The reaction O-[C4H12NSi]* + MoO2Cl2 → O-MoOCl2(O[C4H12NSi])* at a full inhibitor layer of bis(dimethylamino)dimethylsilane (bound by SiMe2(NMe2)2 + H* → SiC4H12N* + C2H7N; 2.1 per nm²), less one molecule per cell, on amorphous SiO$_2$ with 4.1 OH/nm² (1.45 nm² cell) was studied in r2SCAN+rVV10 (remark: not checked against measurements; one patch of a glass that a learned potential made; the reference layer relaxed to a lower form; the slab has a lower form), where its reaction energy to the adsorbed products, relative to the separated reactants equals -0.38 eV.
anatase TiO2 with 1 Er for Ti and 1 interstitial H in 8 formula units (lowest arrangement found, stress-free, space group P1, the ideal anatase cell's axes a ≤ b) was studied in PBEsol (remark: the same calculation in PBEsol on the r2SCAN+rVV10 structure missed its lab check), where its ion-clamped dielectric constant in the a direction equals 5.93, its bb component of the electronic dielectric tensor equals 6.22 and its optical dielectric constant along the c axis equals 5.64.
Within r2SCAN+rVV10, polar Pca2₁ ZrO$_2$ containing Sr on 3.12% of cation sites together with compensating O-site vacancies on 1.56% of O sites ((001) film at +2% biaxial strain, one quasi-random Zr31SrO63 cell, uniform polarization reversal with oxygen crossing the cation planes, through Pbcm) (remark: not checked against measurements) is found to have a polarisation switching barrier of 135.4 meV per formula unit, a ΔE(reversed − initial), same dopant site occupancy of 0.0 meV per formula unit and a half the switched polarization along c of 68.0 μC/cm2.
Within HSE06, interstitial C in zinc-blende GaAs (F-43m) (remark: a lower state may be missing; spin-orbit coupling matters here, and is left out; this method missed its lab check) is found to have a transition level ε(+/0) measured from the VBM of 0.55 eV, a transition level ε(+/0) measured down from the CBM of 0.80 eV, a transition level ε(0/-) measured from the VBM of 1.05 eV and a transition level ε(0/-) measured down from the CBM of 0.31 eV.